Calculated properties

TaSiC2 in R3m by DFT (PBEsol) -> elastic Debye temperature 494.3 K
MoRu in P-6m2, -2% uniaxial strain parallel to [11-20] by DFT (r2SCAN) -> density of states within about 0.2 eV of the Fermi level 0.798 states/eV per atom, mean Fermi velocity 5.471 10⁵ m/s
ordered Sn0.5Ge0.5 in Fmmm, +2.4% [100]/[010] shear strain by DFT (r2SCAN) -> theoretical band gap 0.00 eV
Pt3NiSi4 in Pm, (001) in-plane biaxial strain of -0.5% by DFT (PBE) -> volume 14.5 Å³/atom